Calculated properties

Q: What does BEEF-vdW on rescaled rev-vdW-DF2 geometries give for Ir in place of one Al atom in the top plane of the Al-terminated Al3Ta(110) surface (remark: the same calculation in rev-vdW-DF2 missed its lab check on pure metals)?
A: The E_f(Ir_Al) with respect to solid Ir and Al is 0.07 eV and the segregation energy ΔE_seg referenced to a like site 5.3 Å beneath the surface (negative values favour this site) is 0.21 eV.